Relaxed structures from a DFT study of these cases:
- the reaction Cu(PF3)* + PF3(g) → Cu(PF3)2* at a top Cu atom (originally bonded to 4 Cl) on CuCl2(001)
- the reaction Cu(PF3)2* + 2 Cl* → Cu vacancy + CuCl2(PF3)2(g) at a top Cu atom (originally bonded to 4 Cl) on CuCl2(001)
- the reaction Cu* + 2 Cl* → Cu vacancy + CuCl2(g) at a top Cu atom (originally bonded to 4 Cl) on CuCl2(001)
- the reaction Cu* + 2 Cl* + 2 PF3(g) → Cu vacancy + CuCl2(PF3)2(g) at a top Cu atom (originally bonded to 4 Cl) on CuCl2(001)
- the etch reaction CuCl2(s) + 2 PF3(g) → CuCl2(PF3)2(g) of bulk CuCl2 (C2/m)
- a top Cu atom (originally bonded to 4 Cl) carrying 1 PF3 on CuCl2(001)
- a top Cu atom (originally bonded to 4 Cl) carrying 2 PF3 on CuCl2(001)

They can include metastable forms and reference structures, such as a clean host or a free molecule. Learned potentials proposed many of the starting structures, and made any amorphous part.

A slab (60 Cl, 30 Cu, 6 F and 2 P atoms, net moment 28 μB), relaxed in r2SCAN+rVV10 with the first 30 atoms held:
98
Lattice="13.0369 0 0 -2.5868 12.7777 0 0 0 27.5" pbc="T T F"
Cl 9.778 0.508 6
Cl 6.129 1.36 6
Cl 2.48 2.212 6.001
Cl 11.868 3.064 6
Cl 8.219 3.916 6
Cl 4.57 4.767 6.001
Cl 0.921 5.619 6
Cl 10.309 6.471 6
Cl 6.66 7.323 6.001
Cl 3.011 8.175 6
Cl -0.638 9.027 6
Cl 8.75 9.879 6
Cl 5.101 10.73 6
Cl 1.452 11.582 6
Cl -2.197 12.434 6.001
Cu 4.473 0.582 7.36
Cu 0.824 1.434 7.36
Cu 10.212 2.286 7.36
Cu 6.563 3.138 7.36
Cu 2.914 3.989 7.36
Cu -0.735 4.841 7.36
Cu 8.653 5.693 7.36
Cu 5.004 6.545 7.36
Cu 1.355 7.397 7.36
Cu 10.743 8.249 7.36
Cu 7.094 9.1 7.36
Cu 3.445 9.952 7.36
Cu -0.204 10.804 7.36
Cu 9.184 11.656 7.36
Cu 5.535 12.508 7.36
Cl 12.206 0.656 8.72
Cl 8.555 1.511 8.715
Cl 4.903 2.36 8.716
Cl 1.258 3.21 8.721
Cl 10.646 4.064 8.719
Cl 6.997 4.915 8.717
Cl 3.347 5.766 8.716
Cl -0.299 6.617 8.72
Cl 9.09 7.47 8.718
Cl 5.45 8.313 8.726
Cl 1.789 9.173 8.718
Cl -1.86 10.026 8.719
Cl 7.524 10.884 8.712
Cl 3.877 11.73 8.714
Cl 0.227 12.582 8.717
Cl 4.839 0.239 11.695
Cl 1.203 1.132 11.719
Cl 10.6 1.993 11.72
Cl 6.961 2.794 11.708
Cl -0.355 4.526 11.75
Cl 7.672 8.804 11.748
Cl 3.82 9.626 11.729
Cl 0.19 10.454 11.735
Cl 9.566 11.353 11.72
Cl 5.915 12.222 11.679
Cl 3.289 3.689 11.772
Cl 8.968 5.446 11.751
Cl 5.416 6.098 11.842
Cl 1.79 7.033 11.783
Cl 11.177 7.897 11.762
Cu 8.893 1.235 13.03
Cu 7.183 4.726 12.953
Cu 9.29 7.324 12.979
Cu 7.923 10.562 13.029
Cu 12.608 0.347 13.068
Cu 5.331 1.961 13.069
Cu 1.651 2.88 13.102
Cu 11 3.772 13.086
Cu 0.062 6.321 13.091
Cu 2.221 8.836 13.101
Cu -1.414 9.652 13.133
Cu 4.374 11.317 13.123
Cu 0.666 12.203 13.104
Cu 3.771 5.445 13.164
Cl 6.267 9.925 14.311
Cl 7.281 0.411 14.415
Cl 3.662 1.221 14.442
Cl 5.753 3.736 14.437
Cl 8.376 12.299 14.396
Cl 0.017 2.073 14.465
Cl 9.388 2.946 14.451
Cl 2.107 4.617 14.484
Cl 11.481 5.505 14.47
Cl 0.542 8.076 14.468
Cl 9.93 8.914 14.469
Cl 2.655 10.606 14.467
Cl -1.017 11.463 14.455
Cl 7.811 6.316 14.566
Cl 4.127 7.136 14.645
Cu 6.004 6.903 15.941
F 7.849 9.42 16.979
F 4.319 4.364 17.154
P 6.521 8.648 17.161
P 5.616 5.199 17.295
F 5.519 9.816 17.33
F 6.658 4.072 17.51
F 6.688 8.272 18.666
F 5.439 5.645 18.776

A slab (60 Cl, 30 Cu, 6 F and 2 P atoms, net moment 28 μB), relaxed in r2SCAN+rVV10 with the first 30 atoms held:
98
Lattice="13.0369 0 0 -2.5868 12.7777 0 0 0 27.5" pbc="T T F"
Cl 9.778 0.508 6
Cl 6.129 1.36 6
Cl 2.48 2.212 6.001
Cl 11.868 3.064 6
Cl 8.219 3.916 6
Cl 4.57 4.767 6.001
Cl 0.921 5.619 6
Cl 10.309 6.471 6
Cl 6.66 7.323 6.001
Cl 3.011 8.175 6
Cl -0.638 9.027 6
Cl 8.75 9.879 6
Cl 5.101 10.73 6
Cl 1.452 11.582 6
Cl -2.197 12.434 6.001
Cu 4.473 0.582 7.36
Cu 0.824 1.434 7.36
Cu 10.212 2.286 7.36
Cu 6.563 3.138 7.36
Cu 2.914 3.989 7.36
Cu -0.735 4.841 7.36
Cu 8.653 5.693 7.36
Cu 5.004 6.545 7.36
Cu 1.355 7.397 7.36
Cu 10.743 8.249 7.36
Cu 7.094 9.1 7.36
Cu 3.445 9.952 7.36
Cu -0.204 10.804 7.36
Cu 9.184 11.656 7.36
Cu 5.535 12.508 7.36
Cl 12.205 0.656 8.721
Cl 8.555 1.513 8.714
Cl 4.904 2.362 8.717
Cl 1.258 3.209 8.72
Cl 10.646 4.065 8.719
Cl 6.999 4.916 8.718
Cl 3.347 5.765 8.717
Cl -0.298 6.616 8.721
Cl 9.091 7.471 8.718
Cl 5.451 8.312 8.727
Cl 1.789 9.172 8.718
Cl -1.86 10.026 8.719
Cl 7.523 10.885 8.711
Cl 3.878 11.731 8.715
Cl 0.228 12.582 8.718
Cl 4.861 0.289 11.714
Cl 1.225 1.177 11.723
Cl 10.619 2.038 11.726
Cl 6.98 2.843 11.726
Cl 7.704 8.847 11.745
Cl 3.838 9.672 11.733
Cl 0.212 10.506 11.749
Cl 9.584 11.4 11.72
Cl 5.934 12.269 11.683
Cl 3.309 3.733 11.787
Cl -0.327 4.568 11.754
Cl 8.988 5.492 11.763
Cl 1.813 7.081 11.797
Cl 11.205 7.94 11.77
Cl 5.433 6.143 11.852
Cu 8.909 1.282 13.032
Cu 7.203 4.778 12.969
Cu 9.315 7.372 12.986
Cu 7.946 10.606 13.026
Cu 12.627 0.394 13.07
Cu 5.347 2.016 13.088
Cu 1.669 2.923 13.112
Cu 11.027 3.818 13.093
Cu 0.086 6.36 13.101
Cu 2.25 8.883 13.115
Cu -1.39 9.696 13.143
Cu 4.386 11.369 13.123
Cu 0.684 12.257 13.117
Cu 3.793 5.491 13.178
Cl 6.294 9.96 14.306
Cl 7.305 0.457 14.424
Cl 8.394 12.338 14.394
Cl 3.679 1.27 14.46
Cl 0.031 2.115 14.472
Cl 9.413 2.988 14.454
Cl 5.776 3.789 14.458
Cl 2.124 4.662 14.494
Cl 11.502 5.552 14.48
Cl 0.565 8.121 14.475
Cl 9.954 8.961 14.479
Cl 2.676 10.653 14.481
Cl -0.997 11.509 14.465
Cl 7.831 6.374 14.574
Cl 4.142 7.185 14.66
Cu 6.031 6.986 15.946
F 7.877 9.509 16.977
F 4.351 4.452 17.17
P 6.548 8.737 17.159
P 5.645 5.291 17.312
F 5.547 9.905 17.327
F 6.689 4.168 17.534
F 6.716 8.363 18.664
F 5.461 5.744 18.791

A slab (60 Cl, 30 Cu, 6 F and 2 P atoms, net moment 28 μB), relaxed in r2SCAN+rVV10 with the first 30 atoms held:
98
Lattice="13.0369 0 0 -2.5868 12.7777 0 0 0 27.5" pbc="T T F"
Cl 9.778 0.508 6
Cl 6.129 1.36 6
Cl 2.48 2.212 6.001
Cl 11.868 3.064 6
Cl 8.219 3.916 6
Cl 4.57 4.767 6.001
Cl 0.921 5.619 6
Cl 10.309 6.471 6
Cl 6.66 7.323 6.001
Cl 3.011 8.175 6
Cl -0.638 9.027 6
Cl 8.75 9.879 6
Cl 5.101 10.73 6
Cl 1.452 11.582 6
Cl -2.197 12.434 6.001
Cu 4.473 0.582 7.36
Cu 0.824 1.434 7.36
Cu 10.212 2.286 7.36
Cu 6.563 3.138 7.36
Cu 2.914 3.989 7.36
Cu -0.735 4.841 7.36
Cu 8.653 5.693 7.36
Cu 5.004 6.545 7.36
Cu 1.355 7.397 7.36
Cu 10.743 8.249 7.36
Cu 7.094 9.1 7.36
Cu 3.445 9.952 7.36
Cu -0.204 10.804 7.36
Cu 9.184 11.656 7.36
Cu 5.535 12.508 7.36
Cl 12.208 0.653 8.722
Cl 8.554 1.511 8.715
Cl 4.907 2.357 8.72
Cl 1.258 3.208 8.721
Cl 10.647 4.063 8.718
Cl 6.999 4.913 8.717
Cl 3.344 5.767 8.713
Cl -0.303 6.62 8.717
Cl 9.089 7.471 8.718
Cl 5.45 8.314 8.726
Cl 1.788 9.175 8.718
Cl -1.859 10.026 8.721
Cl 7.522 10.888 8.709
Cl 3.876 11.731 8.715
Cl 0.231 12.579 8.722
Cl 1.221 1.111 11.742
Cl 10.606 1.978 11.715
Cl -0.353 4.508 11.714
Cl 9.03 5.394 11.733
Cl 1.761 7.048 11.709
Cl 7.679 8.846 11.72
Cl 3.812 9.665 11.732
Cl 9.573 11.359 11.735
Cl 5.904 12.243 11.674
Cl 4.865 0.255 11.794
Cl 6.959 2.811 11.779
Cl 3.288 3.655 11.769
Cl 5.407 6.058 11.781
Cl 11.164 7.925 11.77
Cl 0.214 10.482 11.792
Cu 8.883 1.253 13.026
Cu 10.973 3.792 13.048
Cu 7.213 4.761 12.998
Cu 0.07 6.299 13.042
Cu 9.351 7.249 13.03
Cu 7.95 10.546 13.042
Cu 12.585 0.372 13.073
Cu 5.314 2.034 13.147
Cu 1.639 2.9 13.107
Cu 3.777 5.439 13.13
Cu 2.249 8.795 13.071
Cu -1.442 9.682 13.142
Cu 4.435 11.302 13.148
Cu 0.583 12.306 13.097
Cl 6.302 9.867 14.308
Cl 9.404 2.943 14.449
Cl 11.511 5.504 14.447
Cl 0.544 8.078 14.416
Cl 8.364 12.286 14.402
Cl 7.317 0.371 14.451
Cl 3.647 1.246 14.506
Cl 0.003 2.09 14.469
Cl 5.733 3.802 14.505
Cl 2.092 4.67 14.458
Cl 7.834 6.381 14.46
Cl 4.204 7.217 14.531
Cl 9.939 8.932 14.495
Cl -1.016 11.477 14.489
Cl 2.77 10.484 14.626
Cu 3.69 8.836 16.078
F 1.534 6.633 17.133
F 5.796 11.073 17.2
F 6.74 8.878 17.267
P 5.369 9.589 17.26
P 2.084 8.059 17.359
F 0.765 8.851 17.546
F 5.056 9.502 18.785
F 2.499 7.921 18.851

A slab (60 Cl, 30 Cu, 6 F and 2 P atoms, net moment 30 μB), relaxed in r2SCAN+rVV10 with the first 30 atoms held:
98
Lattice="13.0369 0 0 -2.5868 12.7777 0 0 0 27.5" pbc="T T F"
Cl 9.778 0.508 6
Cl 6.129 1.36 6
Cl 2.48 2.212 6.001
Cl 11.868 3.064 6
Cl 8.219 3.916 6
Cl 4.57 4.767 6.001
Cl 0.921 5.619 6
Cl 10.309 6.471 6
Cl 6.66 7.323 6.001
Cl 3.011 8.175 6
Cl -0.638 9.027 6
Cl 8.75 9.879 6
Cl 5.101 10.73 6
Cl 1.452 11.582 6
Cl -2.197 12.434 6.001
Cu 4.473 0.582 7.36
Cu 0.824 1.434 7.36
Cu 10.212 2.286 7.36
Cu 6.563 3.138 7.36
Cu 2.914 3.989 7.36
Cu -0.735 4.841 7.36
Cu 8.653 5.693 7.36
Cu 5.004 6.545 7.36
Cu 1.355 7.397 7.36
Cu 10.743 8.249 7.36
Cu 7.094 9.1 7.36
Cu 3.445 9.952 7.36
Cu -0.204 10.804 7.36
Cu 9.184 11.656 7.36
Cu 5.535 12.508 7.36
Cl 12.204 0.658 8.718
Cl 8.557 1.506 8.721
Cl 4.906 2.359 8.719
Cl 1.257 3.211 8.719
Cl 10.646 4.063 8.72
Cl 6.996 4.913 8.717
Cl 3.346 5.766 8.717
Cl -0.299 6.617 8.72
Cl 9.088 7.471 8.716
Cl 5.446 8.316 8.724
Cl 1.789 9.173 8.719
Cl -1.86 10.029 8.717
Cl 7.526 10.882 8.715
Cl 3.881 11.73 8.719
Cl 0.23 12.583 8.718
Cl 4.862 0.268 11.734
Cl 1.196 1.118 11.733
Cl 10.567 1.991 11.749
Cl -0.387 4.539 11.743
Cl 8.93 5.465 11.725
Cl 11.192 7.923 11.715
Cl 0.198 10.502 11.721
Cl 9.581 11.349 11.735
Cl 6.961 2.791 11.752
Cl 3.295 3.647 11.752
Cl 5.409 6.106 11.822
Cl 1.766 7.06 11.776
Cl 7.615 8.774 11.78
Cl 3.787 9.669 11.754
Cl 5.945 12.159 11.789
Cu 7.138 4.779 12.927
Cu 9.27 7.374 12.892
Cu -1.475 9.733 13.044
Cu 12.572 0.342 13.088
Cu 8.908 1.219 13.103
Cu 5.265 2.061 13.07
Cu 1.613 2.901 13.083
Cu 11.002 3.763 13.115
Cu 3.709 5.481 13.083
Cu 0.032 6.333 13.085
Cu 2.174 8.866 13.109
Cu 7.899 10.53 13.083
Cu 4.247 11.41 13.109
Cu 0.611 12.278 13.082
Cl 2.059 4.674 14.442
Cl 9.915 8.942 14.413
Cl -1.043 11.491 14.437
Cl 8.336 12.306 14.45
Cl 7.272 0.41 14.477
Cl 3.637 1.273 14.453
Cl -0.035 2.115 14.456
Cl 9.362 2.977 14.475
Cl 5.739 3.83 14.465
Cl 11.437 5.54 14.46
Cl 3.985 7.307 14.55
Cl 0.499 8.096 14.461
Cl 6.149 9.847 14.527
Cl 2.575 10.659 14.478
Cl 7.818 6.401 14.553
Cu 6.056 7.682 15.512
F 4.227 5.119 16.87
F 8.244 9.861 16.864
P 5.413 6.079 17.034
P 7.056 8.928 17.135
F 6.499 5.129 17.581
F 6.07 9.895 17.824
F 4.982 6.787 18.351
F 7.603 8.17 18.379

A slab (60 Cl, 30 Cu, 6 F and 2 P atoms, net moment 28 μB), relaxed in r2SCAN+rVV10 with the first 30 atoms held:
98
Lattice="13.0369 0 0 -2.5868 12.7777 0 0 0 27.5" pbc="T T F"
Cl 9.778 0.508 6
Cl 6.129 1.36 6
Cl 2.48 2.212 6.001
Cl 11.868 3.064 6
Cl 8.219 3.916 6
Cl 4.57 4.767 6.001
Cl 0.921 5.619 6
Cl 10.309 6.471 6
Cl 6.66 7.323 6.001
Cl 3.011 8.175 6
Cl -0.638 9.027 6
Cl 8.75 9.879 6
Cl 5.101 10.73 6
Cl 1.452 11.582 6
Cl -2.197 12.434 6.001
Cu 4.473 0.582 7.36
Cu 0.824 1.434 7.36
Cu 10.212 2.286 7.36
Cu 6.563 3.138 7.36
Cu 2.914 3.989 7.36
Cu -0.735 4.841 7.36
Cu 8.653 5.693 7.36
Cu 5.004 6.545 7.36
Cu 1.355 7.397 7.36
Cu 10.743 8.249 7.36
Cu 7.094 9.1 7.36
Cu 3.445 9.952 7.36
Cu -0.204 10.804 7.36
Cu 9.184 11.656 7.36
Cu 5.535 12.508 7.36
Cl 12.206 0.656 8.721
Cl 8.554 1.511 8.714
Cl 4.903 2.36 8.716
Cl 1.258 3.21 8.72
Cl 10.646 4.064 8.719
Cl 6.997 4.915 8.717
Cl 3.347 5.766 8.717
Cl -0.299 6.617 8.721
Cl 9.09 7.47 8.718
Cl 5.45 8.313 8.727
Cl 1.789 9.173 8.718
Cl -1.86 10.026 8.719
Cl 7.523 10.885 8.711
Cl 3.877 11.731 8.714
Cl 0.227 12.582 8.717
Cl 4.841 0.235 11.699
Cl 1.207 1.128 11.719
Cl 10.601 1.992 11.725
Cl 6.965 2.791 11.709
Cl 7.685 8.81 11.74
Cl 3.822 9.622 11.732
Cl 0.191 10.451 11.742
Cl 9.567 11.355 11.721
Cl 5.915 12.222 11.679
Cl 3.289 3.685 11.777
Cl -0.351 4.522 11.755
Cl 8.971 5.445 11.758
Cl 5.419 6.1 11.842
Cl 1.794 7.029 11.793
Cl 11.178 7.893 11.77
Cu 8.89 1.236 13.029
Cu 7.178 4.731 12.95
Cu 9.301 7.317 12.995
Cu 7.931 10.56 13.024
Cu 12.611 0.351 13.07
Cu 5.325 1.968 13.065
Cu 1.651 2.876 13.106
Cu 11.003 3.77 13.093
Cu 0.069 6.312 13.102
Cu 2.229 8.832 13.11
Cu -1.408 9.644 13.145
Cu 4.368 11.32 13.119
Cu 0.665 12.203 13.106
Cu 3.775 5.447 13.169
Cl 6.281 9.913 14.3
Cl 7.284 0.408 14.418
Cl 3.664 1.219 14.443
Cl 5.748 3.741 14.434
Cl 8.378 12.289 14.393
Cl 0.016 2.07 14.472
Cl 9.388 2.943 14.453
Cl 2.109 4.612 14.488
Cl 11.482 5.503 14.48
Cl 0.547 8.073 14.475
Cl 9.933 8.914 14.483
Cl 2.66 10.603 14.474
Cl -1.015 11.462 14.46
Cl 7.81 6.324 14.566
Cl 4.125 7.137 14.658
Cu 6.005 6.918 15.95
F 7.821 9.448 17.005
F 4.39 4.348 17.195
P 6.489 8.677 17.163
P 5.679 5.201 17.301
F 5.482 9.846 17.29
F 6.746 4.089 17.462
F 6.615 8.323 18.676
F 5.549 5.625 18.793

A molecule (2 Cl, 1 Cu, 6 F and 2 P atoms, net moment 1 μB), relaxed in r2SCAN+rVV10:
11
pbc="F F F"
Cu 0.083 -0.097 -0.196
Cl 0.264 1.629 -1.519
Cl 0.23 -2.205 0.35
P 2.002 0.326 0.889
F 3.207 -0.241 0.109
F 2.263 -0.278 2.287
F 2.489 1.774 1.128
P -2.122 -0.187 -0.606
F -2.391 -0.7 -2.036
F -2.973 1.103 -0.606
F -3.053 -1.123 0.2
